Calculations on monoclinic BaCoTaO5 [C2/c] with vdW-DF-C09 (remark: doubtful: it includes the strain energy of another functional's geometry) yield a formation energy from the elements of -2.55 eV per atom. With r2SCAN, we obtain for the hexagonal Ag3Cu(11-20) surface [P-6m2] (7.0 Å film) (remark: doubtful: the cells may differ in a second way, such as a distortion that only some of them made, so their differences needn't come from the stated change) a surface energy σ of 1.01 J m-2. Calculations on Li4CuNBr2 [Immm] with WC (remark: doubtful: it includes the strain energy of another functional's geometry) yield a formation energy from the elements of -1.06 eV per atom. Calculations on tetragonal BaGa3Al [I4mm] with MACE-MPA-0 (machine-learned potential) yield an elastic tensor component C44 of 39.38 GPa, a Voigt-Reuss-Hill Poisson ratio ν_VRH of 0.252, an aggregate compressional wave velocity VP of 4.027 km/s, an aggregate shear-wave velocity VS of 2.318 km/s and a Debye temperature from elastic constants of 268.2 K.